Calculated properties

Within PBEsol, HfCuSi2 (P4/nmm, #129) ((001)-plane biaxial strain: +1.2%) is found to have a lowest zone-centre optic mode frequency (negative when imaginary) of 106.3 cm⁻¹.

Within r2SCAN, MnAu2 (Immm, #71) is found to have a lowest zone-centre optic mode frequency (negative when imaginary) of 100.5 cm⁻¹.

ZrRuAl2 (F-43m, #216) was studied in PET-MAD-S 1.6 (machine-learned potential), where its lowest zone-centre optic mode frequency (negative when imaginary) equals 137.9 cm⁻¹.

Within PBEsol, magnesium gallium selenide (I-42m, #121) is found to have a lowest zone-centre optic mode frequency (negative when imaginary) of 76.96 cm⁻¹.

YRhIn2 (Cmcm) (-0.8% biaxial strain in the (100) plane) was studied in PBEsol, where its lowest zone-centre optic mode frequency (negative when imaginary) equals 80.65 cm⁻¹.

Mg2PbSnTe4 (Pmm2) was studied in PBEsol, where its lowest zone-centre optic mode frequency (negative when imaginary) equals 35.26 cm⁻¹.

Within PBEsol, wurtzite CdTe (P63mc) (+1% biaxial strain in the (11-20) plane) is found to have a lowest zone-centre optic mode frequency (negative when imaginary) of 28.20 cm⁻¹.

RbKNaP (F-43m, #216) was studied in MACE-MPA-0 (machine-learned potential), where its lowest zone-centre optic mode frequency (negative when imaginary) equals 86.69 cm⁻¹.

ordered Sn0.125Ge0.25Si0.625 (Pmm2, #25) was studied in r2SCAN, where its lowest zone-centre optic mode frequency (negative when imaginary) equals 75.08 cm⁻¹.

epsilon-dititanium nitride (P4_2/mnm, #136) (ε_[110] = +0.75%, uniaxial) was studied in PBEsol, where its lowest zone-centre optic mode frequency (negative when imaginary) equals 78.04 cm⁻¹.

K2CuIrH6 (P-3m1, #164) ((0001)-plane biaxial strain: +1%, cell clamped out of plane) was studied in vdW-DF-cx, where its lowest zone-centre optic mode frequency (negative when imaginary) equals -35.32 cm⁻¹.

YInSc2Te2 (P4mm, #99) ((001)-plane biaxial strain: +0.8%) was studied in r2SCAN, where its lowest zone-centre optic mode frequency (negative when imaginary) equals 26.88 cm⁻¹.

Within MACE-MPA-0 (machine-learned potential), HfTa2N (P4/nmm, #129) is found to have a lowest zone-centre optic mode frequency (negative when imaginary) of 59.10 cm⁻¹.

yttrium(III) selenide (P-3m1, #164) was studied in LDA, where its lowest zone-centre optic mode frequency (negative when imaginary) equals 78.96 cm⁻¹, its orientationally averaged electronic relative permittivity εr,∞ equals 9.266 and its long-wavelength index of refraction (isotropic average) equals 3.044.

Within r2SCAN, ScAg2Al3 (P6/mmm, #191) (lattice fixed to that of ScCu2Al3) is found to have a lowest zone-centre optic mode frequency (negative when imaginary) of -74.23 cm⁻¹.

Within PET-MAD-S 1.6 (machine-learned potential), ordered Si0.5Ge0.5 (P6_3mc, #186) ((10-10)-plane biaxial strain: +1%, cell clamped out of plane) is found to have a lowest zone-centre optic mode frequency (negative when imaginary) of 65.27 cm⁻¹.

Within HSE06, Z phase (TaCrN) ((001)-plane biaxial strain: -0.75%) is found to have a lowest zone-centre optic mode frequency (negative when imaginary) of 115.0 cm⁻¹.

Hg3BeSe2Te2 (R3m) was studied in PBEsol, where its lowest zone-centre optic mode frequency (negative when imaginary) equals 15.91 cm⁻¹.

Within PBEsol, ZnPt2In (Cmcm) is found to have a lowest zone-centre optic mode frequency (negative when imaginary) of 31.82 cm⁻¹.

MgLaNiSi2 (I-4m2, #119) was studied in MACE-MPA-0 (machine-learned potential), where its lowest zone-centre optic mode frequency (negative when imaginary) equals 105.8 cm⁻¹.

InP2O4Br (P4/mmm, #123) was studied in HSE06, where its lowest zone-centre optic mode frequency (negative when imaginary) equals -466.1 cm⁻¹.

MgY2ScAs (P4/mmm, #123) was studied in BLYP, where its lowest zone-centre optic mode frequency (negative when imaginary) equals 37.38 cm⁻¹.

Li3AsSe3S (Cm, #8) was studied in PBEsol, where its lowest zone-centre optic mode frequency (negative when imaginary) equals 47.24 cm⁻¹, its orientationally averaged electronic relative permittivity εr,∞ equals 5.945 and its long-wavelength index of refraction (isotropic average) equals 2.438.

ordered Ba0.5Sr0.5Bi5 (C2/m, #12) was studied in r2SCAN (remark: doubtful: it relaxed to a cell whose proportions differ from the given one's by over 8%), where its lowest zone-centre optic mode frequency (negative when imaginary) equals 21.58 cm⁻¹.